First-principles data

When I vacancy in ReI3 [P21/m] (site 4f at 0.15 0.59 0.98) is calculated with r2SCAN+rVV10 with HSE06 band edges, the number of unpaired electrons (q = +1) is 0.00 and the number of unpaired electrons (q = 0) is 1.